| Formula | Case | Theory | Remark | Transition level above valence band of 4H-SiC (+2/0) [eV] |
|---|---|---|---|---|
| a C vacancy near the interface of SiO2 on 4H-SiC(11-20) | 0.8 Å into the 4H-SiC from interface 2, at a site bonded to 1 O + 3 Si | DFT (r2SCAN) | one site in one model; the defect moves or rebonds away from this site; includes a wider rearrangement of the stack; the same calculation in HSE06 missed its lab check | 1.77 |